First-principles data

Formula, Space group, Functional, Electron effective mass m* [mₑ]
orthorhombic LaGeNO₂, Imma, BLYP, 0.99